Within HSE06 on r2SCAN geometries, a Ga atom (bonded to 4 O; 3.25 Å from the defect) at an O vacancy (charge +2; the missing O was bonded to 2 In and 2 Ga; nearest metals Ga at 2.3 Å, In at 2.4 Å, Ga at 2.4 Å, In at 2.4 Å and Ga at 3.3 Å) in amorphous In-Ga-O with In:Ga = 1:2 (remark: such values missed their lab check; a learned potential made the glass; the sign means little, as η is near 1) is found to have a ⁷¹Ga C_Q of 24.8 MHz.
A Ga atom (bonded to 5 O; 3.63 Å from the defect) at an O vacancy (charge 0; the missing O was bonded to 2 Ga and 1 Zn; nearest metals Ga at 1.4 Å, Ga at 1.6 Å, Zn at 2.4 Å, Ga at 3.1 Å and Ga at 3.3 Å) in amorphous Ga-Zn-O with Ga:Zn = 2:1 was studied in LAK on r2SCAN geometries (remark: such values missed their lab check; a learned potential made the glass), where its ⁷¹Ga C_Q equals 11.8 MHz.
A Ga atom (bonded to 4 O at 1.82 to 1.90 Å) (the 3rd highest in coupling of 3 such) in amorphous In-Ga-O with In:Ga = 1:5 (defect-free, quenched sample 8) was studied in HSE06 on r2SCAN geometries (remark: such values missed their lab check; a learned potential made the glass), where its ⁷¹Ga C_Q equals 13.0 MHz.